First-principles data

formula, space group, system, method, remark, surface energy [J/m^2]
Rb2K2BeAs2, R-3m, "(11-20) surface, 14.2 Å film", DFT-PBEsol, -, 0.3
InPdTi(101̄0) surface, No. 189, 4.4 Å thick layer, DFT-HSE06, doubtful: it includes the strain energy of another functional's geometry, 1.4
GaZnAg(100) surface, No. 107, 12.1 Å thick layer, DFT-PBEsol, -, 0.9
Ir₃Ru(110) surface, No. 123, 3.8 Å thick layer, PET-OMat-S (machine-learned potential), -, 2.9
AuAg8, I4/mmm, "(100) surface, 8.6 Å film", GAM, doubtful: it includes the strain energy of another functional's geometry, 0.8
Ir₃V(0001) surface, No. 194, 8.6 Å thick layer, PET-OMat-S (machine-learned potential), -, 2.4
Sr₂BaO₃(100) surface, No. 71, 9.2 Å thick layer, rigid-ion Morse (force field), -, 1.0
GaNiFeNb(100) surface, No. 119, 7.7 Å thick layer, DFT-PBEsol, -, 2.5